Co2NiCuN (P4/mmm, #123) by r2SCAN -> perceptual lightness L* 74, CIE a* 1, CIE b* 7, chroma C* 8